Task: estimate the r2SCAN result for F_i in amorphous InGaZnO4 with a low mass density of 5.53 g/cm³ (at a site where it rests at charge -1 as a fluoride ion, with F bonded to Zn at 2.01 Å, In at 2.06 Å, Fermi level at the conduction band minimum, against ½F2) (remark: a learned potential made the glass; not checked against measurements; one site in one model).
Answer: formation energy (charge -1) -3.79 eV

Task: estimate the optB88-vdW//rev-vdW-DF2 result for CH2CHC surface species on an MoSi2(112) slab (tetragonal, Si-terminated) (remark: the same calculation in rev-vdW-DF2 missed its lab check).
Answer: formation energy (against CH4(g) and H2(g)) 2.56 eV

Q: What does RPBE//rev-vdW-DF2 give for atomic oxygen adsorbed on rhodium (111) (remark: the same calculation in rev-vdW-DF2 missed its lab check)?
A: The formation energy (against H2O(g) and H2(g)) is 0.61 eV.

Task: estimate the RPBE//rev-vdW-DF2 result for atomic H adsorbed on Al/Ni-terminated NiAl(110) precovered with 10.7 O per nm² (0.94 nm² cell) (remark: the same calculation in rev-vdW-DF2 missed its lab check on clean surfaces; the surface itself rearranges).
Answer: formation energy (against H2(g)) -0.24 eV and change in adsorption energy from the clean surface (positive if weaker) -0.06 eV

Task: estimate the HSE06 result for interstitial Cl in a non-crystalline In-Ga-Zn mixed oxide (In:Ga:Zn = 1:3:6 by moles of metal) (at a site where it rests at charge -1 as a chloride ion, with Cl bonded to Zn at 2.43 Å, Ga at 2.51 Å, Zn at 2.79 Å, Fermi level at the conduction band minimum, against ½Cl2) (remark: a learned potential made the glass; not checked against measurements; one site in one model).
Answer: formation energy (charge -1) -0.93 eV

Task: estimate the HSE06 result for one extra H2O molecule (intact or dissociated into two OH groups) in amorphous In-Ga-Zn-O (In:Ga:Zn = 2:3:1) (at a site beside a void where it rests at charge 0 as a whole molecule, with O bonded to In at 2.26 Å, Fermi level at the conduction band minimum, against water vapour) (remark: a learned potential made the glass; not checked against measurements, and a related check on crystals missed; without dispersion; one site in one model).
Answer: formation energy (charge 0) -0.22 eV

Q: What does HISS give for an O vacancy near the interface of SiO2 on 4H-SiC(11-20) (2.2 Å into the amorphous SiO2 from interface 2, at a site bonded to 2 Si, Fermi level at the VBM of 4H-SiC, against O2 molecules) (remark: one site in one model; not converged with the cell's size; not checked against measurements)?
A: The formation energy (charge +2) is 6.41 eV.

Q: What does HISS give for the N_O defect in a-In-Ga-Zn-O with a cation ratio of In:Ga:Zn = 1:4:1 (at an O site originally bonded to Ga at 1.85 Å, Ga at 1.90 Å, Ga at 2.13 Å, Zn at 2.20 Å, Fermi level at the conduction band minimum, against ½N2 and ½O2) (remark: a learned potential made the glass; not checked against measurements, and a related check on crystals missed; one site in one model; includes a lasting rearrangement of the glass)?
A: The formation energy (charge +1) is 5.98 eV.

Q: What does r2SCAN+rVV10//rev-vdW-DF2 give for the CH3C(O)2CC(CH)O/Ru(10-15) adsorption system (remark: the same calculation in rev-vdW-DF2 missed its lab check)?
A: The formation energy (against CH4(g), H2O(g) and H2(g)) is 4.81 eV.

Q: What does RPBE give for an Al adatom on the (210) surface of fcc Al (in a larger cell of 180 sites, ideal cut) (remark: not checked against measurements; this ideal face wouldn't be stable in equilibrium)?
A: The formation energy (against the bulk) is -0.02 eV.

Task: estimate the r2SCAN+rVV10//rev-vdW-DF2 result for Mo(NH2)Cl4(ads) on β-Mo2N(001) (Mo/N-term.) (remark: the same calculation in rev-vdW-DF2 missed its lab check; may include the slab's own magnetism).
Answer: formation energy (against Mo(s), HCl(g), NH3(g) and H2(g)) -8.07 eV

Task: estimate the r2SCAN+rVV10//rev-vdW-DF2 result for Al(C2H5)Cl on the Al/Co-terminated (110) surface of CoAl (remark: the same calculation in rev-vdW-DF2 missed its lab check; the slab's lower magnetic state isn't used).
Answer: formation energy (against Al(s), CH4(g), HCl(g) and H2(g)) -1.59 eV

Q: What does rev-vdW-DF2 give for the Al/Rh-terminated RhAl(110) surface with adsorbed Al(CH3CH(CH2)CH3)3Cl (remark: this method missed its lab check)?
A: The formation energy (against Al(s), CH4(g), HCl(g) and H2(g)) is 5.18 eV.

Task: estimate the optB88-vdW//rev-vdW-DF2 result for MoO(PhMe) adsorbed on Mo(110) (remark: the same calculation in rev-vdW-DF2 missed its lab check).
Answer: formation energy (against Mo(s), CH4(g), H2O(g) and H2(g)) 3.76 eV

Task: estimate the RPBE//rev-vdW-DF2 result for CHCHCH* on Al-terminated θ-CuAl2(001) (remark: the same calculation in rev-vdW-DF2 missed its lab check).
Answer: formation energy (against CH4(g) and H2(g)) 3.69 eV

Task: estimate the HSE06 result for an O vacancy in the near-interface region of SiO2 on polar-face GaN (4.8 Å into the amorphous SiO2 from interface 2, the N face, (000-1), of GaN against SiO2, at a site bonded to 2 Si, Fermi level at the VBM of GaN, against O2 molecules) (remark: one site in one model; not checked against measurements).
Answer: formation energy (charge +1) 4.43 eV and formation energy (charge 0) 5.37 eV

Q: What does HSE06 give for an O vacancy near the interface of amorphous HfO2 on amorphous InGaZnO4 (1.8 Å into the amorphous HfO2 from interface 2, at a site bonded to 3 Hf, Fermi level at the VBM of amorphous InGaZnO4, against O2 molecules) (remark: one site in one model; the defect moves or rebonds away from this site; not converged with the cell's size; a lower structure may be missing; not checked against measurements)?
A: The formation energy (charge +2) is -3.70 eV.

Q: What does rev-vdW-DF2 give for CH3CH2CH2C adsorbed on Al-terminated γ-TiAl(110) (remark: this method missed its lab check)?
A: The formation energy (against CH4(g) and H2(g)) is 2.58 eV.

Task: estimate the RPBE//rev-vdW-DF2 result for cyclo[C(CHCH)CHCHCHCH]* on Ir(211) (remark: the same calculation in rev-vdW-DF2 missed its lab check).
Answer: formation energy (against CH4(g) and H2(g)) 7.98 eV

Task: estimate the r2SCAN+rVV10//rev-vdW-DF2 result for CH2CC surface species on a NiSi2(111) slab with silicon termination (remark: the same calculation in rev-vdW-DF2 missed its lab check).
Answer: formation energy (against CH4(g) and H2(g)) 4.99 eV

Q: What does HSE06 give for V_O in a-In-Zn-O (In:Zn = 1:1) (mean over 3 sites with 4 In around the O site, Fermi level at the conduction band minimum, against ½O2) (remark: a learned potential made the glass; not checked against measurements; some of its traps are shallow in r2SCAN, and may ionise in a larger cell)?
A: The formation energy (charge 0) is 3.20 eV.

Q: What does rev-vdW-DF2 give for CH3C(CH2)C(CH2)CH2 surface species on a RuAl(100) slab with aluminum termination (remark: this method missed its lab check)?
A: The formation energy (against CH4(g) and H2(g)) is 4.30 eV.

Q: What does optB88-vdW//rev-vdW-DF2 give for the HCO/Pt(111) adsorption system (remark: the same calculation in rev-vdW-DF2 missed its lab check)?
A: The formation energy (against CH4(g), H2O(g) and H2(g)) is 1.30 eV.

Task: estimate the HISS result for O interstitial near the amorphous SiO2/amorphous InGaZnO4 interface (6.2 Å into the amorphous InGaZnO4 from interface 2, bonded to 1 In + 1 O + 1 Zn at charge +2, bonded to 2 Ga + 1 In + 1 Zn at charge -2, Fermi level at the VBM of amorphous InGaZnO4, against O2 molecules) (remark: one site in one model; not converged with the cell's size; an unsure charge correction; not checked against measurements).
Answer: formation energy (charge +2) -2.32 eV

Task: estimate the optB88-vdW//rev-vdW-DF2 result for C(ads) on Al3Sc(111), Al/Sc-terminated (remark: the same calculation in rev-vdW-DF2 missed its lab check; an adsorbed atom has sunk below the surface).
Answer: formation energy (against CH4(g) and H2(g)) 1.24 eV

Task: estimate the optB88-vdW//rev-vdW-DF2 result for Ti(NH2)Cl3 on the N/Ti-terminated (100) surface of TiN (remark: the same calculation in rev-vdW-DF2 missed its lab check).
Answer: formation energy (against Ti(s), HCl(g), NH3(g) and H2(g)) -8.41 eV

Q: What does rev-vdW-DF2 give for BN adspecies on the Si termination of C54 TiSi2(111) (remark: this method missed its lab check; the surface itself rearranges)?
A: The formation energy (against BH3(g), NH3(g) and H2(g)) is -1.03 eV.

Q: What does HSE06 give for interstitial F in a non-crystalline In-Ga-Zn mixed oxide (In:Ga:Zn = 3:1:1 by moles of metal) (at a site where it rests at charge -1 as a fluoride ion, with F bonded to In at 2.23 Å, In at 2.35 Å, In at 2.52 Å, Fermi level at the conduction band minimum, against ½F2) (remark: a learned potential made the glass; not checked against measurements; one site in one model)?
A: The formation energy (charge -1) is -2.96 eV.

Q: What does RPBE//rev-vdW-DF2 give for CHNH2 surface species on an Al3Ta(110) slab with aluminum termination (remark: the same calculation in rev-vdW-DF2 missed its lab check)?
A: The formation energy (against CH4(g), NH3(g) and H2(g)) is 2.08 eV.

Q: What does DD-PBE0 give for an O vacancy holding one H in amorphous In-Zn oxide (In:Zn = 5:1) (mean over sites, Fermi level at the conduction band minimum, against ½O2 and ½H2) (remark: a learned potential made the glass; not checked against measurements)?
A: The formation energy (charge +1) is 2.70 eV.

Q: What does optB88-vdW//rev-vdW-DF2 give for Ti(C2H5)CpCl2 adsorbed on Al-terminated Al3Ti(110) (remark: the same calculation in rev-vdW-DF2 missed its lab check; a bond is so stretched that an adsorbate may be little more than its pieces)?
A: The formation energy (against Ti(s), CH4(g), HCl(g) and H2(g)) is 2.36 eV.

Task: estimate the rev-vdW-DF2 result for SiHF on the Co/Si-terminated (100) surface of CoSi (remark: this method missed its lab check).
Answer: formation energy (against HF(g), SiH4(g) and H2(g)) -1.95 eV